DFT results

r2SCAN+rVV10 predicts that the (120) facet of AlO(NO3) (I-4) has a surface energy γ of 0.1 J/m².

r2SCAN+U+rVV10 predicts that CoSn2O6 (P2) has a volume of 11 Å3/atom.

a search for hops corrected in HSE06 (with a learned potential, which alone relaxed some or all structures) gives Na7VO6 (P2_13) (ion: Na, by: vacancy, directions: 1) (remark: here with no correction for the supercell's size) a Na vacancy migration barrier along the lowest-energy path (HSE06) of 0.13 eV.

derived from r2SCAN and from AFQMC on cohesion (with the RPA's size correction) predicts that BeO (F-43m) has an E_coh/V (AFQMC) of 0.9 eV/Å³.